Calculated properties

LaRh6Sn4 (P-6m2), Pt substituting for Rh (12-fold site), 1 in 18 by r²SCAN+SOC → density of electronic states g(E) within roughly 0.4 eV on either side of the Fermi level 0.454 states/eV per atom
GeSSe (P2_1/c) by r²SCAN+D3(BJ) → directional harmonic mean hole mass ⟨1/mh*⟩⁻¹ 0.598 m0
Y4Ru3Ni, (100) film, about 7 Å thick ({110} on the underlying cubic axes) by rev-vdW-DF2 → density of electronic states g(E) within roughly 0.2 eV on either side of the Fermi level 1.038 states/eV per atom
Ba2Au3InGa4 (P-4m2) by r²SCAN → lattice parameter a 4.626 Å, c 10.91 Å
zinc molybdate (ZnMoO4), cadmium-on-zinc substitution (CdZn) in a sheet, substitution level 1/6 by HSE (remark: doubtful) → E_vac − E_VBM 8.64 eV
HfRhNiZn (I-4m2), Zr substituting for Hf, 1 in 8 by HSE → density of electronic states g(E) within roughly 0.4 eV on either side of the Fermi level 0.292 states/eV per atom
HfPd9Sn2 (P4/mmm), Zn substituting for Sn, 1 in 4 by GGA-PBEsol → density of electronic states g(E) within roughly 0.4 eV on either side of the Fermi level 0.470 states/eV per atom
Ga8Al4As2BiSb9 (Pm), two dopants in close proximity by CAM-B3LYP+SOC → computed largest spacing between adjacent energy levels near the Fermi level 1.783 eV, computed energy gap between occupied and unoccupied states 1.783 eV
Ti4InGeC2 (P-6m2) by r²SCAN → lattice parameter a 3.110 Å, c 13.52 Å
BaLa2Zn3 (P4/mmm), neutral zinc vacancy (VZn) (13-fold site), calculated in a cell of 24 atoms by HSE → density of electronic states g(E) within roughly 0.4 eV on either side of the Fermi level 0.744 states/eV per atom
HfZrPd12In2 (I4/mmm) by GGA-PBEsol → ΔHf -0.70 eV/atom
RuCuAl2 (Fm-3m), Cd substituting for Al, 1 in 16 by GGA-PBEsol → density of electronic states g(E) within roughly 0.4 eV on either side of the Fermi level 0.427 states/eV per atom
In4Ga4P3As5 (P3m1), selenium-on-phosphorus substitution (SeP) (next to 3 Ga and 1 In), substitution level 1/9 by HSE → substitution energy 0.24 eV
Fr2AsOF5 (I4mm) by r²SCAN → computed largest spacing between adjacent energy levels near the Fermi level 3.989 eV, computed energy gap between occupied and unoccupied states 3.989 eV
LaCN2F (P2_1/m) by GGA-PBEsol → volume 13.1 A^3/atom
NbSn2 (I4/mcm), (100) surface, 10.3 Å film by LDA → density of electronic states g(E) within roughly 0.2 eV on either side of the Fermi level 0.959 states/eV per atom